DFT results

compound & symmetry & case & theory & remark & E$_{f}$ [eV] \\
\hline
In3Ga5P5As3 & Pmm2 & neutral P vacancy (site 1 of 5), 32-atom cell, from the pure elements & DFT-LDA & doubtful: it includes the strain energy of another functional's geometry & 2.84 \\